Computed values

isolated neutral Se–Lu diatomic system, lowest-energy state found, classical scattering from the repulsive branch, as a function of c.m. collision energy by scalar-relativistic r²SCAN (remark: not checked against measurements) → transport cross section at 100 eV 4.74 Å², transport cross section at 300 eV 3.02 Å², transport cross section at 1000 eV 1.70 Å², transport cross section at 3000 eV 0.950 Å²